Calculated properties

At the r²SCAN+rVV10 level, NaNbO₈V₂ in #11 shows a volume of 12.9 Å³/atom.
At the DFT-r2SCAN level, BiCaLi in #194 shows a volume of 26.1 Å³/atom.
According to DFT-PBE, GeMgSe₄Sr in #40 has a volume of 28.4 Å³/atom.
According to DFT-r2SCAN, Ca₂CrO₆Ru in #14 has a volume of 11.0 Å³/atom.